Simulation summary

chalcopyrite AgAlS2 (#122), Al-site Ni, 1 in 10 by DD-r2SCANH → computed E_LUMO − E_HOMO 1.779 eV, total magnetization of the cell 3 Bohr magnetons, largest local spin magnetic moment μ_spin 1.717 Bohr magnetons
Li2ZnSiSeSTe2 (#1) by WC → V/N 23.9 Å³ per atom
YAgSn (P63mc) by r2SCAN → formation enthalpy -0.68 eV/atom
SnO2 (#164), ultrathin sheet, 3 layers by r2SCAN (remark: doubtful) → hole effective mass (harmonic mean over directions) 5.352 m₀
RbHgF2Br (P21/m), (010) surface, 7.3 Å film by HSE12s → computed energy band gap 4.28 eV
Au14CuGe (#38) by r2SCAN → density of states within about 0.4 eV of the Fermi energy 0.308 states/eV per atom
Pb5Se5S (#12) by r2SCAN → average distance from Pb to its 6 nearest neighbors 2.994 Å
MnPt14Pd (#123), neutral missing Pt atom (site 3 of 5), 32-atom cell by PBEsol+DMFT → long-time d-shell moment in the paramagnet (maximum over sites) 3.961 Bohr magnetons, largest instantaneous d-shell moment m_inst 4.060 Bohr magnetons
IrGe4 (#152), Ir-site Sc, 11.1% Sc by r2SCAN → lattice parameter along the a axis 6.297 Å, length of lattice vector c 7.901 Å, average nearest-neighbor distance at the 8-coordinate dopant site 2.780 Å, relative change in volume per atom 2.119 %
ZnCuO2 (#123) by PBEsol → transverse sound velocity vt of the polycrystalline aggregate 2.829 km s⁻¹, θD^el 449.2 K
MoMn2Ga (#123), (110)-oriented surface, 4.2 Å film by WC (remark: doubtful: it includes the strain energy of another functional's geometry) → surface energy per unit area 2.02 J m-2
ZrNbGa (I4/mmm) by r2SCAN → lattice parameter along the a axis 3.857 Å, length of lattice vector c 15.23 Å